Computed values

compound, space group, system, theory, remark, result
Cd4 Mg2 S5 Se1, P3m1, "Au-for-Mg substitution (next to 1 S and 3 Se), site fraction 1/6", PBE, "doubtful: the moment doesn't fit the electron count, so bands are partly filled on this k-mesh", net μ_spin per cell 0.556 Bohr magnetons; maximum site-projected spin moment 0.133 Bohr magnetons
S4 Ta1 W1, -, two-dimensional structure, PBE, doubtful: the cell and its end members may not have kept one structure, mixing enthalpy ΔH_mix with respect to TaS2 and WS2 in the same 2D structure 11.86 meV atom⁻¹
PdCo3Si8, Cmmm, "neutral N interstitial, 24-atom cell", PBE, -, electronic DOS in a window of about ±0.4 eV centered on the Fermi energy 0.240 states/eV per atom
Ga2AlN3, P3m1, "Hg substituting for Ga (site 2 of 2), 1 in 8", PBEsol, doubtful, net μ_spin per cell 0.281 Bohr magnetons; maximum site-projected spin moment 0.064 Bohr magnetons